First-principles data

1. Si/Ti-terminated TiSi(210) with N at the transition state for inward diffusion, axes b < c < a, 1.0 N atoms/nm², between its most stable site on the surface and that up to 2.15 Å deep: rev-vdW-DF2 N height above the topmost atoms of the clean surface -1.47 Å, nearest-neighbor N–Ti distance 1.92 Å, nearest-neighbor N–Si distance 2.17 Å, Bader charge on N -1.58 e
2. amorphous GaZnO_x (Ga/Zn = 1/2), Zn atom (bonded to 4 O; 3.10 Å from the defect) at an O vacancy holding two H (charge 0; as two H on metals; the missing O was bonded to 1 Ga and 3 Zn; nearest metals Ga at 1.8 Å, Zn at 2.1 Å, Zn at 2.2 Å, Zn at 3.1 Å and Zn at 3.2 Å): r²SCAN (remark: such values missed their lab check; a learned potential made the glass; includes a lasting rearrangement of the glass) zinc-67 quadrupolar coupling C_Q -32.9 MHz, EFG tensor asymmetry 0.59
3. diamond cubic Si [Fd-3m], Pt on Si's site next to interstitial Li, in its lowest form at each charge: HSE06 (remark: the spin is unsure) E$_f$(strained) − E$_f$(unstrained) for q = +1 at E$_F$ = E$_{VBM}$, hydrostatic ΔV/V$_0$ = -1.5% 33 meV, E$_f$(strained) − E$_f$(unstrained) for q = +1 at E$_F$ = E$_{VBM}$, hydrostatic ΔV/V$_0$ = +1.5% -33 meV, formation energy shift for q = +1 at E$_F$ = E$_V$ under -2% in-plane biaxial strain on (001), energetically preferred orientation -114 meV, formation energy shift for q = +1 at E$_F$ = E$_V$ under +2% in-plane biaxial strain on (001), energetically preferred orientation -46 meV, formation energy at -1% strain under [110] uniaxial stress relative to the unstrained crystal, charge state +1, energetically most favourable orientation, Fermi level at the valence band maximum 38 meV, formation energy at +1% strain under [110] uniaxial stress relative to the unstrained crystal, charge state +1, energetically most favourable orientation, Fermi level at the valence band maximum -90 meV
4. hydroxylated (101) face of α-cristobalite SiO$_2$ with 4.9 OH nm⁻² present as single silanols, band of the Si-O stretch of OH bonded to Al and Si (one mode per cell) at the reacting site before the step Al-O-H* + HfCl4 → Al-O-HfCl3* + HCl (earlier: AlMe3 monomer binds at O-H and loses Me as CH4, then H2O replaces the grafted group's Me with OH, releasing CH4 (twice)), 1.6 nm² cell: PBEsol (remark: such values missed their lab check in r2SCAN+rVV10; less sure, as it couples to atoms that were held) harmonic vibrational wavenumber ν̃ 809 cm-1
5. pristine Pd(111), ordered monolayer of the phosphonic acid C18H39O3P (R-PO(OH)2 → RPO3H* + ½ H2, R = octadecyl), 5.09 molecules per nm², 1 per cell: rev-vdW-DF2 (remark: r2SCAN+rVV10's magnetism here may be an artefact) number of gauche dihedrals in the tail chains 0 per cell, mean molecule–substrate bond count 2 per molecule, avg. bond length, adsorbate O to substrate Pd 2.14 Å
6. a-InGaZnO (In:Ga:Zn = 1:3:6), Ga atom (neighbours O at 1.86, 1.88 and 1.91 Å; nearest metal Ga at 2.68 Å; 4.28 Å from the defect) with the most spin in its sphere at an O vacancy holding one H (charge 0; as H on metal; the missing O was bonded to 1 Ga and 3 Zn; nearest metals Zn at 1.5 Å, Ga at 2.0 Å, Zn at 2.5 Å, Ga at 3.1 Å and Zn at 3.1 Å): LAK on r2SCAN geometries (remark: not checked against measurements; a learned potential made the glass; the isotropic part lacks core polarization; this form is never the stable one in HSE06) isotropic hyperfine coupling a$_{iso}$ of gallium-69 2326 MHz, principal ⁶⁹Ga hyperfine coupling constant of smallest magnitude 2250 MHz, ⁶⁹Ga hyperfine tensor eigenvalue of second-largest magnitude 2251 MHz, largest-magnitude ⁶⁹Ga A-tensor principal component 2475 MHz
7. reaction AlH(N(CH3)2)* → Al(N(CH3)2)* + H* on Al/Cu-terminated θ-CuAl2(101): RPBE//rev-vdW-DF2 activation energy (E$_a$) relative to the adsorbed reactant state 0.63 eV
8. HfSiO$_4$ [I4$_1$/amd], complex formed by a La substitutional on Hf and the H interstitial ($\mathrm{La_{Hf}}$–$\mathrm{H_{i}}$), charge -1, spin 1/2, about C1 symmetry, nucleus: Si with 4 O at 1.62 to 1.64 Å, 1.87 Å from the atom with the most spin: HSE06 (remark: this charge is never the stable one; the isotropic part lacks core polarization) ²⁹Si isotropic hyperfine coupling constant 29.6 MHz, silicon-29 dipolar hyperfine coupling constant (A∥ − A$_{iso}$)/2 -1.48 MHz
9. ceria (CeO$_2$), Cr interstitial ($\mathrm{Cr_{i}}$): HSE06 (remark: a lower state may be missing; less sure for a partly filled d or f shell; r2SCAN misplaces the host's 4f levels; a charge may not be stable; an unsure finite-size correction; the host's gap may be too narrow; this method missed its lab check) E(+6/+5) - E$_{VBM}$ 0.23 eV, E$_{CBM}$ - E(+6/+5) 3.40 eV
10. low-density amorphous structure of InGaZnO$_4$ at 4.75 grams per cubic centimetre, In atom (neighbours O at 2.10, 2.10, 2.22, 2.23, 2.23 and 2.24 Å; nearest metal Ga at 3.02 Å; 5.2 Å from the defect) at an O vacancy holding one H (charge 0; as H on metal; the missing O was bonded to 1 In, 1 Ga and 1 Zn; nearest metals In at 2.1 Å, Zn at 2.1 Å, Ga at 3.0 Å, Ga at 3.5 Å and Zn at 3.7 Å): LAK on r2SCAN geometries (remark: not checked against measurements; a learned potential made the glass; the isotropic part lacks core polarization; this form is never the stable one in HSE06) isotropic hyperfine interaction with the indium-115 nucleus 55.9 MHz, smallest-magnitude principal value of the ¹¹⁵In hyperfine tensor 52.8 MHz, principal value of A(¹¹⁵In) with the second-largest magnitude 53.4 MHz, principal value of A(¹¹⁵In) with the largest magnitude 61.5 MHz
11. interstitial Sr in organosilicate glass (SiCOH) where methyl groups number one-third of the Si atoms, charge +2, Fermi level at mid-gap, mean over cells' lowest sites: r2SCAN+rVV10 on r2SCAN geometries (remark: not checked against measurements; the glass is a bond-switching model) solution energy with respect to elemental bulk Sr -1.93 eV, insertion energy relative to an isolated Sr atom -3.91 eV
12. aqueous Si(OH)$_3$-OSiH$_3$ + H$_3$PO$_4$ reaction (Si–O cleavage, SiO$_2$ cluster model), 6 further explicit waters, etchant at 1 mol/L, associative path: ωB97M-V/SMD//B3LYP-D4 (remark: this method missed its lab check) Gibbs energy of activation at 25 °C taken as the largest increase from the reactants or any preceding minimum 65.3 kJ/mol, common logarithm of the transition-state theory (TST) rate per bond per second in 1 molar etchant at 25 °C 1.4, log_10 of the per-bond second-order Eyring rate constant (M⁻¹ s⁻¹) at 25 °C in the dilute limit 1.4